Computed values

r²SCAN run on Ga vacancy (V_Ga) near the Al2O3/Ga-terminated GaAs(001) interface, 3.2 Å from interface 1 toward the GaAs bulk, top cation-terminated (001) GaAs/Al2O3 boundary, bonds to 4 As (remark: one site in one model; one charge is only metastable; includes a wider rearrangement of the stack; the defect moves or rebonds away from this site; not converged with the cell's size; the same calculation in HSE06 missed its lab check) finished: thermodynamic charge transition level ε(+2/+1) referenced to the GaAs valence band maximum = -0.07 eV, thermodynamic charge transition level ε(+1/0) referenced to the GaAs valence band maximum = 0.87 eV